Computed values

* α-cristobalite SiO2(101) with a single-silanol density of 4.9 nm⁻², band of the bend of OH bonded to Si (mixed with the Si-O stretch of OH bonded to Si; motion of the slab's own bonds; the 3rd highest in wavenumber of 3 such; one mode per cell) at the reacting site before the step B-O-H* + HfCl4 → B-O-HfCl3* + HCl (earlier: BCl3 binds at O-H and loses Cl as HCl, then H2O replaces the grafted group's Cl with OH, releasing HCl (twice)), cell area 1.6 nm²: rev-vdW-DF2 (remark: such values missed their lab check in r2SCAN+rVV10) wave number (harmonic) 866 cm⁻¹